Computed values

- MgSn2Sb2 (C2): r2SCAN ΔEf -0.17 eV atom⁻¹
- CoOF (cobalt oxyfluoride) (Pmmn): r2SCAN+U+rVV10 ΔEf -1.53 eV atom⁻¹
- Ca2Ge2O6(O2) (P1): r2SCAN ΔEf -2.04 eV atom⁻¹
- Ti2NbAl2 (P21/m): r2SCAN ΔEf -0.38 eV atom⁻¹
- Sc2W (P4/nmm): r2SCAN ΔEf 0.08 eV atom⁻¹
- Zr2Ti6Mn6Fe9Be (R-3m): r2SCAN ΔEf -0.16 eV atom⁻¹
- As4Te2S4 (I41/amd): r2SCAN+rVV10 ΔEf 0.04 eV atom⁻¹
- NaFe4Sb12 (Cm): r2SCAN ΔEf 0.11 eV atom⁻¹
- VO2 (vanadium dioxide) (Pbca): r2SCAN+U ΔEf -2.46 eV atom⁻¹ [experiment: VO2 (P21/c): formation enthalpy -172 kcal/mol (298 K)]
- Ni2Sc2O5 (P21/c): r2SCAN+U ΔEf -2.69 eV atom⁻¹
- Ti2RhCu2Ge2Si2 (P4/nmm): r2SCAN ΔEf -0.46 eV atom⁻¹
- LiFeAsO4 (lithium iron arsenate) (Pc): r2SCAN+U ΔEf -1.74 eV atom⁻¹
- SrTi2H6 (P-1): r2SCAN ΔEf -0.42 eV atom⁻¹
- Mn4Zn3Ga (Im-3m): r2SCAN ΔEf -0.13 eV atom⁻¹
- LiCoBr2F (Ibam): r2SCAN+U ΔEf -1.63 eV atom⁻¹
- CaIr2O5 (P-1): r2SCAN ΔEf -1.44 eV atom⁻¹
- Cs2NiFeO4 (R-3): r2SCAN+U ΔEf -1.47 eV atom⁻¹
- Ca5VP4 (P21/m): r2SCAN ΔEf -1.20 eV atom⁻¹
- SrSnO (P3m1): r2SCAN ΔEf -1.73 eV atom⁻¹
- Ga3Ge2 (P21/m): r2SCAN ΔEf 0.06 eV atom⁻¹
- NaMg4 (Pbcm): r2SCAN ΔEf 0.02 eV atom⁻¹
- Ca2TiReO6 (P21/c): r2SCAN ΔEf -2.89 eV atom⁻¹
- Hf2W7Bi (P4/mmm): r2SCAN ΔEf 0.03 eV atom⁻¹
- RbK2P (Fm-3m): LAK ΔEf -0.32 eV atom⁻¹
- Cd2BeTe3 (P31): r2SCAN+rVV10 ΔEf -0.47 eV atom⁻¹
- NaMgPS4 (I-4): r2SCAN+rVV10 ΔEf -0.94 eV atom⁻¹
- Mg5VO6 (P4/mmm): r2SCAN+U ΔEf -2.89 eV atom⁻¹
- Cu2CdSiS4 (I-42m): r2SCAN+rVV10 ΔEf -0.64 eV atom⁻¹
- La4As3 (I-43d): r2SCAN ΔEf -1.53 eV atom⁻¹
- TiMo2Te4 (P-1): r2SCAN+rVV10 ΔEf -0.36 eV atom⁻¹
- Cu2VO3 (P-3): r2SCAN+U ΔEf -1.47 eV atom⁻¹
- Ag2SeO2 (R-3m): r2SCAN ΔEf -0.44 eV atom⁻¹